Compound	Symmetry	System	Theory	Remark	Result
monoclinic I4 Li1 Sc1	#12	Se$_{I}$ center (next to 1 Li and 2 Sc), 1 in every 24 substituted	HSE06+D3(BJ)	doubtful: it includes the strain energy of another functional's geometry	substitution energy 2.20 eV
NiAgCu2	R3m	(11-20) surface, 7.9 Å film	r2SCAN+rVV10	-	net magnetization 0.13 μB per atom
tetragonal Al5 Ru8 Ti3	#107	Ge$_{Al}$ center (site 1 of 5), 1 in every 10 substituted	PET-OMAD-S (machine-learned potential)	-	substitution energy -0.01 eV
rhombohedral F6 Pd1 Zn1	#148	(11$\bar{2}$0) face, 7.5 Å thick film	WC	-	electron affinity χ 8.20 eV
W3GeSi5	Fmm2	neutral Ge-on-Si antisite (next to 5 Si and 5 W), 27-atom cell	DFT-HSE06	-	density of states within about 0.4 eV of the Fermi energy 0.078 states/eV per atom
Y2IrNiB2N2	P-4m2	neutral Y interstitial, 32-atom cell	DFT-r2SCAN	-	largest displacement of a host atom 0.416 Å
monoclinic Cs1 Hg1 Na1 Te2	#12	-	HISS	-	theoretical max. energy gap near E$_{F}$ 2.757 eV; theoretical occupied-unoccupied gap 2.757 eV
tetragonal Bi2 Cd1 Cu2 Sn1	#115	-	DFT-PBEsol	-	theoretical E$_{gap}$ 0.00 eV
rhombohedral Ag1 Al4 Co1 Ru2	#166	-	HSEsol	-	density of states within about 0.4 eV of the Fermi energy 0.296 states/eV per atom
RbGaCr2O8	C2/m	Ca substituting for Rb, 1 in 4	DFT-PBEsol	-	substitution energy -1.50 eV
hexagonal Al1 Au1	#193	(0001) face, 7.1 Å thick film	HSEsol	-	work function 4.70 eV
rhombohedral In1 O3 Sb1	#161	-	MACE-MPA-0 (machine-learned potential)	-	formation enthalpy -1.54 eV/atom
orthorhombic Ge5 Sn1	#36	(110) face, d$_{slab}$ = 12.3 Å, hydrogen termination	TM	-	E$_{vac}$ − E$_{VBM}$ 4.40 eV
tetragonal ordered AlP$_{0.25}$As$_{0.25}$Sb$_{0.5}$	#82	-	DFT-HSE06	-	theoretical max. energy gap near E$_{F}$ 1.767 eV; theoretical occupied-unoccupied gap 1.767 eV
tetragonal Au1 Ca8 Pt5	#82	V$_{Pt}^{0}$ center (site 1 of 2), simulation box of 28 atoms	r2SCAN+SOC	-	density of states within about 0.4 eV of the Fermi energy 0.432 states/eV per atom
hexagonal tin(II) bromide	#176	-	DFT-HSE06	-	volume 36.2 Å3/atom